Calculated properties

Task: estimate the r2SCAN+rVV10 result for H2S on hydroxylated α-Al2O3(0001) with 15.3 bridging OH per nm² (coverage 0.73 per nm², intact).
Answer: S-H(ads)···O hydrogen bond length (shortest, H···O) 1.82 Å and largest S-H bond length change upon adsorption 0.034 Å

Q: What does r2SCAN+rVV10 give for adsorbed SO2 on TMS-capped α-cristobalite SiO2(101), 2.4 O-TMS/nm² and 2.4 OH/nm² (coverage 0.61 per nm², intact) (remark: distant slab atoms move, so it may depend on the cell's size; one of several forms of this termination; at best metastable, as a reacted form is lower in r2SCAN+rVV10)?
A: The length of the shortest O-H···O H-bond, measured from the surface H atom to the acceptor is 1.85 Å and the largest S-O bond length change upon adsorption is 0.010 Å.

Task: estimate the r2SCAN+rVV10 result for EtCOOH adsorbed on β-Si3N4(0001) with 6.0 NH2 and 6.0 NH per nm² (coverage 0.67 per nm², intact).
Answer: O-H(ads)···N hydrogen bond length (shortest, H···N) 1.57 Å, largest O-H bond length change upon adsorption 0.079 Å and largest C-O bond length change upon adsorption -0.036 Å